With DFT (r2SCAN), we obtain for a Ga atom (bonded to 5 O at 1.87 to 2.10 Å) in amorphous In-Ga-Zn oxide (In:Ga:Zn = 2:3:1) (defect-free, quenched sample 8) (remark: such values missed their lab check; a learned potential made the glass; the sign means little, as η is near 1) a ⁷¹Ga QCC (C_Q) of 13.9 MHz and a ηQ of 0.98.
Calculations on a Ga atom (bonded to 4 O; 3.88 Å from the defect) at interstitial H (charge +1; as a hydroxyl; nearest metals Ga at 2.3 Å, Zn at 2.4 Å, Zn at 2.8 Å, Ga at 3.0 Å and Ga at 3.3 Å) in amorphous Ga-Zn oxide (Ga:Zn = 5:1) with LAK on r2SCAN geometries (remark: such values missed their lab check; a learned potential made the glass) yield a ⁷¹Ga QCC (C_Q) of -25.4 MHz.
Calculations on a Ga atom (bonded to 4 O; 2.52 Å from the defect) at an O vacancy holding two H (charge +2; as one H on metal and a hydroxyl; the missing O was bonded to 3 Ga; nearest metals Ga at 1.8 Å, Ga at 2.1 Å, Ga at 2.1 Å, Ga at 3.1 Å and Ga at 3.6 Å) in indium gallium oxide (amorphous, 1 In per 5 Ga) with HSE06 on r2SCAN geometries (remark: such values missed their lab check; a learned potential made the glass) yield a ⁷¹Ga QCC (C_Q) of -33.1 MHz.
Calculations on a Ga atom (bonded to 4 O; 3.46 Å from the defect) at an O vacancy (charge +2; the missing O was bonded to 1 In and 2 Ga; nearest metals Ga at 2.6 Å, In at 2.7 Å, In at 2.9 Å, Ga at 2.9 Å and Ga at 3.5 Å) in indium gallium oxide (amorphous, 2 In per 1 Ga) with HSE06 on r2SCAN geometries (remark: such values missed their lab check; a learned potential made the glass; includes a lasting rearrangement of the glass; the sign means little, as η is near 1) yield a ⁷¹Ga QCC (C_Q) of -17.3 MHz.
Calculations on a Ga atom (bonded to 4 O; 3.64 Å from the defect) at interstitial H (charge -1; as a hydroxyl; nearest metals Ga at 2.6 Å, Ga at 2.7 Å, In at 2.9 Å, Ga at 3.0 Å and Ga at 3.4 Å) in glassy InGaZnO4 with DFT (r2SCAN) (remark: such values missed their lab check; a learned potential made the glass; metals trap two of the electrons, and in HSE06 such forms are almost never as stable as charge +1; includes a lasting rearrangement of the glass) yield a ⁷¹Ga QCC (C_Q) of 17.8 MHz and a ηQ of 0.77.
With HSE06 on r2SCAN geometries, we obtain for a Ga atom (bonded to 5 O at 1.84 to 2.24 Å) in indium gallium oxide (amorphous, 1 In per 1 Ga) (defect-free, quenched sample 5) (remark: such values missed their lab check; a learned potential made the glass) a ⁷¹Ga QCC (C_Q) of -17.3 MHz.
Calculations on a Ga atom (bonded to 4 O at 1.82 to 1.92 Å) in gallium zinc oxide (amorphous, 2 Ga per 1 Zn) (defect-free, quenched sample 3) with DFT (r2SCAN) (remark: such values missed their lab check; a learned potential made the glass) yield a ⁷¹Ga QCC (C_Q) of 21.2 MHz and a ηQ of 0.86.
Calculations on a Ga atom (bonded to 4 O; 3.79 Å from the defect) at an O vacancy with one H 2.4 Å away (charge -1; as H on metal; the missing O was bonded to 3 Ga; the metals nearest to the vacant site are Ga at 1.4 Å, Zn at 2.0 Å, Ga at 2.3 Å, Zn at 3.0 Å and Ga at 3.2 Å) in a-InGaZnO (In:Ga:Zn = 1:2:1) with LAK on r2SCAN geometries (remark: such values missed their lab check; a learned potential made the glass; metals trap two of the electrons, and in HSE06 such forms are almost never as stable as charge +1; the sign means little, as η is near 1) yield a ⁷¹Ga QCC (C_Q) of -10.3 MHz.
Calculations on a Ga atom (bonded to 4 O; 3.92 Å from the defect) at an O vacancy (charge 0; the missing O was bonded to 4 Zn; nearest metals Zn at 1.6 Å, Zn at 1.6 Å, Zn at 1.7 Å, Zn at 2.1 Å and Ga at 3.5 Å) in a-InGaZnO (In:Ga:Zn = 5:1:6) with HSE06 on r2SCAN geometries (remark: such values missed their lab check; a learned potential made the glass) yield a ⁷¹Ga QCC (C_Q) of -11.7 MHz.
Calculations on a Ga atom (bonded to 4 O; to 5 O without the defect; 1.86 Å from the defect) at an O vacancy with one H 4.3 Å away (charge +1; as H on metal; the missing O was bonded to 1 In and 2 Ga; the metals nearest to the vacant site are Ga at 1.9 Å, In at 2.0 Å, Ga at 2.3 Å, In at 2.9 Å and Ga at 3.5 Å) in indium gallium oxide (amorphous, 1 In per 2 Ga) with LAK on r2SCAN geometries (remark: such values missed their lab check; a learned potential made the glass) yield a ⁷¹Ga QCC (C_Q) of 33.8 MHz.
Calculations on a Ga atom (bonded to 4 O at 1.80 to 1.91 Å) in gallium zinc oxide (amorphous, 1 Ga per 1 Zn) (defect-free, quenched sample 3) with DFT (r2SCAN) (remark: such values missed their lab check; a learned potential made the glass; the sign means little, as η is near 1) yield a ⁷¹Ga QCC (C_Q) of 14.6 MHz and a ηQ of 0.94.
Calculations on a Ga atom (bonded to 4 O at 1.84 to 1.87 Å) in amorphous In-Ga-Zn oxide (In:Ga:Zn = 1:3:6) (defect-free, quenched sample 7) with DFT (r2SCAN) (remark: such values missed their lab check; a learned potential made the glass) yield a ⁷¹Ga QCC (C_Q) of 15.4 MHz and a ηQ of 0.30.
Calculations on a Ga atom (bonded to 4 O and 1 H; to 5 O without the defect; 1.92 Å from the defect) at an O vacancy holding one H (charge +1; as H on metal; the missing O was bonded to 3 Ga; nearest metals Ga at 1.9 Å, Ga at 2.0 Å, Ga at 2.4 Å, Ga at 2.8 Å and Ga at 3.6 Å) in glassy Ga2O3 with HSE06 on r2SCAN geometries (remark: such values missed their lab check; a learned potential made the glass) yield a ⁷¹Ga QCC (C_Q) of 23.1 MHz.
With HSE06 on r2SCAN geometries, we obtain for a Ga atom (bonded to 5 O; 3.90 Å from the defect) at an O vacancy holding one H (charge +1; as H on metal; the missing O was bonded to 2 Ga and 1 Zn; nearest metals Zn at 1.9 Å, Ga at 2.0 Å, Ga at 2.4 Å, Zn at 3.2 Å and Ga at 3.3 Å) in amorphous Ga-Zn oxide (Ga:Zn = 1:2) (remark: such values missed their lab check; a learned potential made the glass) a ⁷¹Ga QCC (C_Q) of -20.8 MHz.
Calculations on a Ga atom (bonded to 5 O; 2.72 Å from the defect) at interstitial H (charge -1; as H on metal; nearest metals In at 1.8 Å, Ga at 2.2 Å, Ga at 2.5 Å, Ga at 2.7 Å and In at 2.8 Å) in a-InGaZnO (In:Ga:Zn = 1:4:1) with DFT (r2SCAN) (remark: such values missed their lab check; a learned potential made the glass; usually not the lowest form at this charge; includes a lasting rearrangement of the glass) yield a ⁷¹Ga QCC (C_Q) of -8.6 MHz and a ηQ of 0.12.
With DFT (r2SCAN), we obtain for a Ga atom (bonded to 4 O at 1.82 to 1.95 Å) in amorphous Ga-Zn oxide (Ga:Zn = 1:5) (defect-free, quenched sample 3) (remark: such values missed their lab check; a learned potential made the glass) a ⁷¹Ga QCC (C_Q) of 22.3 MHz and a ηQ of 0.84.